First-principles data

We ran PBE+D3(BJ) on P substituting for S in ZrSSe [P63mc] (1 in 8) (remark: doubtful) and found that its density of states within about 0.4 eV of the Fermi level is 0.318 states/eV per atom.